Computed values

Compound  Symmetry  Theory  G$_{Hill}$ [GPa]  Hill Young's modulus E$_{H}$ [GPa]  Single-crystal elastic constant C11 [GPa]  Single-crystal elastic constant C12 [GPa]  Single-crystal elastic constant C13 [GPa]  Single-crystal elastic constant C33 [GPa]
zinc silicon nitride (ZnSiN$_{2}$)  No. 156  PET-MAD-S 1.6 (machine-learned potential)  104.5  263.8  335.7  122.3  84.77  407.6
YCo3NiB  P6/mmm  SevenNet-l3i5 (machine-learned potential)  55.13  149.2  236.4  144.3  123.9  274.4